Simulation summary

lautite (CuAsS), (100) facet, 16.9 Å film by r2SCAN+SOC -> CBM depth below vacuum 4.2 eV
beta-MoGe<sub>2</sub> in #139, (001) facet, 16.4 Å film by DFT (PBEsol) -> γ<sub>surf</sub> 1.7 J/m2
TaNbC<sub>2</sub> in #123 by DFT-LDA (remark: doubtful: it includes the strain energy of another functional's geometry) -> formation energy per atom -0.7 eV/atom
LiGaS<sub>2</sub> in #160, Ga<sub>i</sub><sup>0</sup>, 28-atom cell, from the pure elements by PBE+D3(BJ) (remark: doubtful: it includes the strain energy of another functional's geometry) -> formation enthalpy 1.1 eV
SnSiO<sub>4</sub> in #65, (010) facet, 16.1 Å film by DFT (PBEsol) -> average distance from each atom to its closest neighbor 1.843 Å, distance between the top and bottom atomic planes of the slab 15.27 Å, shortest nearest-neighbor distance 1.740 Å
IrO<sub>2</sub> in #136 by DFT (PBE) -> DOS within ~0.2 eV of E<sub>F</sub> 0.482 states/eV per atom
Sn6SiGeO16 in Immm by DFT (PBEsol) -> average nearest-neighbor distance around Si (CN = 6) 1.837 Å
BaSrGe<sub>2</sub>O<sub>6</sub> in #123 by DFT (PBE) (remark: doubtful) -> DOS within ~0.4 eV of E<sub>F</sub> 0.036 states/eV per atom